Computed values

methylated amorphous SiO2 (a model of SiOCH), with 2.8 Si-CH3 and 1.4 OH per nm², diethyl sulfide adsorbed, 1.45 nm² cell
functional: HSE06-D3(BJ)//r²SCAN+rVV10
remark: not checked against measurements; one patch of a glass that a learned potential made; the slab may have a lower form
E_ads of the molecule (negative = bound): -0.81 eV

a-In–Ga–Zn–O with cation ratio In:Ga:Zn = 4:1:1, O atom (neighbours Ga at 1.84 Å (which has 5 O), In at 2.06 Å (6 O), In at 2.17 Å (6 O)), defect-free, melt-quenched sample 2, broadened by 1 eV, energy scale aligned to the experimental peak of ZnO
functional: r²SCAN with a full core hole
remark: such values missed their lab check; a learned potential made the glass
photon energy at which the O K-edge absorption cross section first reaches 0.25 Mb: 532.00 eV
O K-edge XAS intensity-weighted average energy (IWAE, 528–548 eV): 538.47 eV
O K-edge XAS peak position (1st of 3 peaks): 534.6 eV
E_peak (O K-edge XAS, 2nd of 3 peaks): 536.9 eV
O K-edge absorption peak energy (3rd of 3 peaks): 547.2 eV

isolated slab with 8 metal-atom layers built from bulk ferroelectric Pca21 ZrO2 in the (101) orientation, polar c axis, 2 O replaced with F (2 F per O) on each face of a 37 Å² surface cell
functional: r²SCAN+rVV10
remark: not checked against measurements; it may have no barrier to the lower form; only metastable
average Bader charge per cation in cation layer 7 from the P+ surface: 2.71 e
average Bader charge per cation in cation layer 8 from the P+ surface: 2.72 e

Al-terminated (001) surface of θ-CuAl2 with one first-layer Al atom replaced by Mo, Mo shifts off the site during geometry optimization
functional: RPBE on rescaled rev-vdW-DF2 geometries
remark: the same calculation in rev-vdW-DF2 missed its lab check on pure metals; run without spin, though it may be magnetic
substitutional energy of Mo at the Al site (μ_Mo and μ_Al from the pure solids): 1.13 eV
energy change on moving the impurity to this site from an equivalent site 4.7 Å below the surface: 0.45 eV